Formula, Symmetry, Method, Elastic-constant Debye temperature TD [K]
MgLi2TiSe4, I-4, DFT-PBEsol, 194.8